First-principles data

At the r2SCAN meta-GGA level, a (001)-oriented surface of orthorhombic TaZnGa₂ in Cmmm shows a surface energy per unit area of 1.5 J m-2.

At the r2SCAN meta-GGA level, a (110)-oriented surface of tetragonal ReAlSi in I4mm shows a surface energy per unit area of 2.4 J m-2.